Computed values

Compound & Space group & Case & Functional & Remark & net spin moment [μB/atom] \\
\hline
MnS & Cmc21 & +1% uniaxial strain along [001], other dimensions held & PBEsol & - & 0.0 \\
Mo$_{3}$CoB$_{3}$ & Cmcm & - & PBE & - & 0.0 \\
Sb$_{2}$RuFeO$_{6}$ & C2/m & - & r2SCAN & - & 0.6 \\
CdMnTe$_{2}$ & P3m1 & at a pressure of 1.5 GPa & PBEsol & - & 1.2 \\
LiMnSeTe & Cm & +3% strain along [100], no Poisson relaxation & PBE & - & 0.0 \\
NaCoCl3 & Cmcm & - & PBEsol & - & 0.6 \\
MnCoPdNi & Pmm2 & (001) in-plane biaxial strain of -1% & LDA & - & 1.2 \\
Ba2CaFeO4 & Pmmm & - & PBEsol & - & 0.4 \\
HfCrSb2 & P-3m1 & +2% biaxial strain in the (0001) plane, other dimensions held & LDA & - & 0.0 \\
Na$_{2}$CoF$_{5}$ & C2/c & - & PBE+U & - & 0.0 \\
CeO & R3m & at a pressure of 6 GPa & PBE+D3(BJ) & not the ground state & 0.1 \\
Cr$_{2}$SbTe & P$\bar{6}$m2 & (0001) in-plane biaxial strain of +2.4% & r2SCAN+rVV10 & - & 1.8 \\
LuMn$_{2}$Sb$_{2}$ & P$\bar{3}$m1 & - & PBE & - & 0.0 \\
MnNbP$_{2}$ & P$\bar{3}$m1 & at a pressure of 3 GPa & AM05 & - & 0.4 \\
ReLi$_{2}$Cl$_{6}$ & R$\bar{3}$ & - & PBEsol & not the ground state & 0.3 \\
CuCrO$_{4}$ & - & sheet & WC & doubtful & 0.0 \\
Li$_{4}$CuCoO$_{4}$ & P2/m & - & HSE03 & - & 0.2 \\
Fe$_{2}$AgCo & Cmmm & in the unit cell of Fe$_{2}$RhCo & PBE & - & 1.8 \\
CuGa2O4 & Fd-3m & on the lattice of MnGa2O4 & revPBE & - & 0.0 \\
ordered Fe$_{2}$As$_{0.5}$P$_{0.5}$ & P4mm & (001) in-plane biaxial strain of -2.4% & PBEsol & - & 0.0 \\
W3MnNi2C & Fd-3m & - & PBE & - & 0.3 \\
Y3PbVO8 & Cmcm & - & PBE+U & - & 0.0 \\
NaMnO$_{2}$ & P$\bar{1}$ & - & LDA+U & - & 0.0 \\
La$_{2}$ScFeO$_{6}$ & P4/mmm & at a pressure of 6 GPa & LDA & - & 0.2 \\